Computed values

LDA gives CoIrAl in F-43m (spins up-up-down) a DOS near E_F (about ±0.4 eV) of 1.175 states/eV per atom, a spin polarisation of the electronic states near the Fermi level of -10.33 %, a highest spin magnetic moment among all atomic sites of 1.519 μB and an energy relative to the state initialized with parallel spins of 128.4 meV per Co atom.
r²SCAN gives orthorhombic CdBe3S3Se in Pmm2, no. 25 a compression modulus of 83 GPa.
r²SCAN gives Na5LiSbAs in R3m a volume of 25.8 Å³/atom.
PET-MAD-S 1.6 (machine-learned potential) predicts that A15 Nb3Al (-1.5% uniaxial strain along [001], other dimensions held) has a strain energy E_s of 2.449 meV/atom and a σ (uniaxial, tension positive) of -3.039 GPa.
r2SCAN+rVV10 gives cubic Ca2HfMoO6 in Fm-3m, no. 225 a calculated VBM–CBM gap of 0.00 eV.
PBE0 predicts that triclinic C6H10N4O in P-1, no. 2 (at 1 GPa) has a calculated direct gap E_g,dir of 5.855 eV.
PBEsol predicts that trigonal SrRuTeO6 in P312, no. 149 has a formation enthalpy of -1.64 eV per atom.
MACE-MPA-0+D3(BJ) (machine-learned potential) predicts that trigonal InGa2TeSe2 in P3m1, no. 156 (at 1.5 GPa) has a volume of 26.7 Å³/atom.
PET-OMat-S (machine-learned potential) gives NbMo4Co in F-43m (remark: not the ground state) a v_L (polycrystal) of 5.185 km s⁻¹, a shear sound speed (polycrystalline) of 2.159 km s⁻¹ and a θ_D^el of 285.7 K.
r²SCAN gives tetragonal Nb4Al3 in I4/mmm, no. 139 a DOS near E_F (about ±0.2 eV) of 0.853 states/eV per atom.
r²SCAN gives tetragonal Ti4RuAu in P4/mmm, no. 123 (on the lattice of Zr4RuAu) an avg. NN distance r_NN of 2.932 Å and an average distance from the Ti site to the atoms in its nearest-neighbour shell of 3.094 Å.
HSE06 predicts that rhombohedral Sn3CuAu2 in R-3c, no. 167 has a compression modulus of 82 GPa.
r2SCANh gives CsSe3 in P-1 (on the lattice of CsS3) a calculated direct gap E_g,dir of 1.212 eV.
BEEF-vdW gives trigonal Co4Pd3Ni3 in P3m1, no. 156 a DOS near E_F (about ±0.2 eV) of 1.153 states/eV per atom, a spin polarisation of the electronic states near the Fermi level of -70.96 % and a highest spin magnetic moment among all atomic sites of 1.849 μB.
HSE06 predicts that monoclinic In6PN2Sb3 in Cm, no. 8 has a volume of 26.3 Å³/atom.
HSE06+D3 predicts that trigonal Sn2PtS3Se3 in P3m1, no. 156 (+1% uniaxial strain along [1-100]) has a calculated direct gap E_g,dir of 1.949 eV, a strain energy E_s of 0.887 meV/atom and a σ (uniaxial, tension positive) of 1.253 GPa.